Calculations on an S-vacancy–2H complex near the interface of an amorphous Al2O3 overlayer on monolayer MoS2 (1L-MoS2 side of interface 1, defect-interface separation 1.5 Å) with HSE06+D3(BJ) (remark: one site in one model; not checked against measurements) yield a binding energy (positive if bound) relative to 2 separate atoms of interstitial H 1.0 Å into the amorphous Al2O3 (Fermi level at the VBM of monolayer MoS2) of -1.05 eV, a binding energy (positive if bound) relative to 2 separate atoms of interstitial H 1.0 Å into the amorphous Al2O3 (Fermi level at mid-gap of monolayer MoS2) of -0.59 eV and a binding energy (positive if bound) relative to 2 separate atoms of interstitial H 1.0 Å into the amorphous Al2O3 (Fermi level at the CBM of monolayer MoS2) of 0.63 eV.